{"formula": "FeO8P2Zn2", "sg": "P-1, #2", "xc": "HSE06 hybrid DFT", "high-frequency relative permittivity": 2.79, "refractive index (RI)": 1.67, "n_max − n_min": 0.011, "below-gap reflectance": 0.063, "αe [Å³ per formula unit]": 14.0}
{"formula": "MoNZr", "sg": "P4/nmm, #129", "xc": "r2SCAN meta-GGA", "ħω_ph at 50% of cumulative ρ(77 K) [meV]": 21}
{"formula": "HgK4P2", "sg": "R-3m, #166", "xc": "r2SCAN and r2SCAN+rVV10", "high-frequency relative permittivity": 4.46, "lattice contribution to the permittivity ε_latt": 3.10, "refractive index (RI)": 2.11, "n_max − n_min": 0.474, "below-gap reflectance": 0.128, "αe [Å³ per formula unit]": 31.3}
{"formula": "MgSnTe2", "sg": "P3m1, #156", "xc": "r2SCAN+rVV10", "ω_max [cm⁻¹]": 281, "highest longitudinal-optic mode frequency at the Brillouin zone centre [cm⁻¹]": 281, "phonon band centre [cm⁻¹]": 120, "Debye temperature from the mean phonon frequency [K]": 229, "max. phononic bandgap width [cm⁻¹]": 73, "ZPVE [meV/atom]": 22.2}
{"formula": "Ba3MgO9TiW", "sg": "P63mc, #186", "xc": "r2SCAN meta-GGA", "maximum TSM electromechanical coupling k² [%]": 0.1, "maximum effective transverse piezoelectric stress constant of a clamped thin film [C m⁻²]": 0.12, "highest piezoelectric harvester figure of merit [GPa]": 0.08}
{"formula": "aluminum nitride (AlN)", "sg": "P42/mnm, #136", "case": "at a temperature of 300 K", "xc": "r2SCAN meta-GGA", "median free path of the heat carriers [nm]": 300, "median heat-carrier speed [km s⁻¹]": 5.9, "median lifetime of the phonons responsible for heat conduction [ps]": 42}
{"formula": "Ba2Ca3Bi4", "sg": "P21/c", "xc": "HSE06 + spin-orbit coupling", "relaxation-time-normalized electrical conductivity of the undoped crystal along its most conductive axis at 300 K [×10¹⁸ per Ω m s]": 0.0048, "relaxation-time-normalized electrical conductivity of the undoped crystal along its most conductive axis at 600 K [×10¹⁸ per Ω m s]": 0.36, "relaxation-time-normalized electrical conductivity of the undoped crystal along its most conductive axis at 900 K [×10¹⁸ per Ω m s]": 1.8, "undoped conductivity-to-relaxation-time ratio in the second most conductive principal direction at 300 K [×10¹⁸ per Ω m s]": 0.0044, "undoped conductivity-to-relaxation-time ratio in the second most conductive principal direction at 600 K [×10¹⁸ per Ω m s]": 0.30, "undoped conductivity-to-relaxation-time ratio in the second most conductive principal direction at 900 K [×10¹⁸ per Ω m s]": 1.5}
{"formula": "PtZn3", "sg": "I4/mmm, #139", "xc": "PBEsol + spin-orbit coupling", "plasma frequency along the a axis [eV]": 6.9, "ωp (E ∥ c) [eV]": 4.9}
{"formula": "Sr3YRhO6", "sg": "R-3c", "case": "at 600 K", "xc": "r2SCAN meta-GGA", "median free path of the heat carriers [nm]": 9.9, "median heat-carrier speed [km s⁻¹]": 3.1, "median lifetime of the phonons responsible for heat conduction [ps]": 3.1}
{"formula": "4H-silicon carbide", "sg": "P63mc, #186", "case": "hole-type charge carriers", "xc": "r2SCAN + spin-orbit coupling", "(S²σ/τ)_max at T = 300 K [×10¹⁰ W/(m K² s)]": 14, "(S²σ/τ)_max at T = 600 K [×10¹⁰ W/(m K² s)]": 38, "(S²σ/τ)_max at T = 900 K [×10¹⁰ W/(m K² s)]": 64}
{"formula": "SrGe2B2O8", "sg": "Pnma", "xc": "r2SCAN meta-GGA", "r.m.s. amplitude of vibration of boron parallel to the a axis at 298 K [Å]": 0.074, "b-axis RMS displacement of B at 298 K [Å]": 0.073, "u_rms of B along c at 298 K [Å]": 0.073, "r.m.s. amplitude of vibration of oxygen parallel to the a axis at 298 K [Å]": 0.093, "b-axis RMS displacement of O at 298 K [Å]": 0.089, "u_rms of O along c at 298 K [Å]": 0.094}
{"formula": "BiFe2O6Sc", "sg": "R3, #146", "xc": "r2SCAN+U and HSE06", "largest ωLO among the polar modes [cm⁻¹]": 659}